In₂BSb₃ in #44, [001] axis strained uniaxially by -1.2% by DFT-PBE => density of states N(E) averaged over approximately E_F ± 0.2 eV 0.069 states/eV per atom